Calculated properties

DFT-PBEsol gives GePSbZn (I2$_{1}$2$_{1}$2$_{1}$) an energy of formation of 0.0 eV/atom.
DFT-PBEsol predicts that Sc incorporated on the Al sublattice (ScAl) in L10 titanium monoaluminide (1 of 16 replaced) has a density of states within about 0.4 eV of the Fermi level of 0.948 states/eV per atom.
PET-OMAD-S (machine-learned potential) predicts that the (110) facet of LiTlSe$_{2}$ (lithium thallium selenide) (I$\bar{4}$2d) (slab thickness = 10.5 Å) has a surface energy of 0.4 J/m2.
DFT-HSE06 predicts that As$_{4}$In$_{5}$P(100) surface (Imm2) (slab thickness = 4.3 Å) has a mean distance to the nearest neighbour of 2.552 Å, a distance between the film's outermost nuclei of 2.811 Å and a shortest distance between two atoms of 2.485 Å.